A (100) film of Mg3La2Pd2 (about 14 Å thick (on the ordered crystal's own axes)) was studied in DFT-r2SCAN, where its DOS within ~0.2 eV of EF equals 0.676 states/eV per atom.
Within HSE03, the (010) surface of monoclinic Ir7Rh3 in C2/m (t_film = 7.6 Å) is found to have a DOS within ~0.2 eV of EF of 1.381 states/eV per atom.
The (001) surface of orthorhombic ZrInSn in Cmcm (t_film = 4.2 Å) was studied in v2-sregTM (remark: doubtful), where its DOS within ~0.2 eV of EF equals 0.412 states/eV per atom.
Within DFT-PBEsol, the (11-20) surface of rhombohedral Sc4RhInGa2 in R-3m (t_film = 7.1 Å) is found to have a DOS within ~0.2 eV of EF of 0.880 states/eV per atom.
Within DFT-r2SCAN, a slab model of the (100) surface of V2MnPd8 (around 13 Å in thickness, indices relative to the ordered structure's axes, outermost Pd exchanged for Ni) (remark: doubtful) is found to have a DOS within ~0.2 eV of EF of 0.730 states/eV per atom, a spin polarization around the Fermi energy of 39.08 % and a largest local spin magnetic moment μ_spin of 4.253 μ_B.
Within DFT-r2SCAN, a slab model of the (100) surface of W2RuNi (~8 Å thick ({110} of the parent tetragonal lattice), outermost Ni replaced by Ir) is found to have a DOS within ~0.2 eV of EF of 0.959 states/eV per atom.
Within DFT-r2SCAN, an isolated sheet of monoclinic Zr2VS4Te2 in Cm (2 layers thick) is found to have a DOS within ~0.2 eV of EF of 0.340 states/eV per atom, a spin polarization around the Fermi energy of 65.01 % and a largest local spin magnetic moment μ_spin of 1.518 μ_B.
The (11-20) surface of trigonal MgLaNi2P2 in P-3m1 (t_film = 5.9 Å) was studied in N12, where its DOS within ~0.2 eV of EF equals 0.622 states/eV per atom.
The (11-20) surface of Sc4Pd2AuIn in R-3m (11.8 Å film) was studied in SCAN+rVV10, where its DOS within ~0.2 eV of EF equals 0.656 states/eV per atom.
Within DFT (LDA), the (100) surface of tetragonal YNiCuSi2 in I-4m2 (t_film = 11.8 Å) is found to have a DOS within ~0.2 eV of EF of 0.535 states/eV per atom.
Within TASK, the (110) surface of cubic Ta3Ru in Fm-3m (t_film = 4.5 Å) (remark: doubtful) is found to have a DOS within ~0.2 eV of EF of 0.701 states/eV per atom.
The (101) surface of tetragonal TiNbGe in P4/nmm (t_film = 9.7 Å) was studied in vdW-DF3-opt2, where its DOS within ~0.2 eV of EF equals 1.011 states/eV per atom.
Within DFT-HSE06, a (110) film of MoO2 (about 10 Å thick, with S for the outermost O) is found to have a DOS within ~0.2 eV of EF of 0.303 states/eV per atom.
The (110) surface of cubic Sr2PdAg in Fm-3m (t_film = 7.9 Å) was studied in DFT-HSE06, where its DOS within ~0.2 eV of EF equals 0.345 states/eV per atom.
Within DFT-PBEsol, tetragonal HfCuGe2 in P4/nmm is found to have a DOS within ~0.2 eV of EF of 0.393 states/eV per atom.
The (11-20) surface of rhombohedral Au3ZnSn3 in R-3 (t_film = 7.9 Å) was studied in sX-LDA (remark: doubtful), where its DOS within ~0.2 eV of EF equals 0.338 states/eV per atom.
Within DFT-HSE06, cubic ZrPtZnIn in F-43m is found to have a DOS within ~0.2 eV of EF of 0.330 states/eV per atom and a Fermi velocity averaged over the Fermi surface of 6.829 10⁵ m/s.
Within DFT-PBEsol, the (110) surface of ScZrRh2 in Fm-3m (9.1 Å film) is found to have a DOS within ~0.2 eV of EF of 0.552 states/eV per atom.
The (110) surface of tetragonal HfTiMnRh in P4mm (t_film = 8.7 Å) was studied in DFT-PBEsol, where its DOS within ~0.2 eV of EF equals 0.859 states/eV per atom and its largest local spin magnetic moment μ_spin equals 1.828 μ_B.
Within DFT-PBEsol, tetragonal ScFeSi in I4/mmm is found to have a DOS within ~0.2 eV of EF of 0.562 states/eV per atom, a shear modulus (VRH average) of 71.96 GPa, a Young's modulus E in the Hill approximation of 180.0 GPa, a second-order elastic constant C11 of 244.1 GPa, a second-order elastic constant C12 of 49.04 GPa and a second-order elastic constant C13 of 75.94 GPa.
Within mTASK, the (110) surface of cubic YAgCuIn in F-43m (t_film = 7.1 Å) is found to have a DOS within ~0.2 eV of EF of 0.567 states/eV per atom.
A slab model of the (100) surface of IrNi3B2 (parent-cubic {111} orientation, with a thickness of about 11 Å) was studied in DFT-PBEsol, where its DOS within ~0.2 eV of EF equals 0.532 states/eV per atom.
Within DFT-r2SCAN, the (10-11) surface of rhombohedral IrRh2In4 in R-3m (t_film = 3.8 Å) is found to have a DOS within ~0.2 eV of EF of 0.602 states/eV per atom.
Within DFT-HSE06, the (11-20) surface of rhombohedral CaCoNi2Ga4 in R-3m (t_film = 8.0 Å) is found to have a DOS within ~0.2 eV of EF of 0.381 states/eV per atom.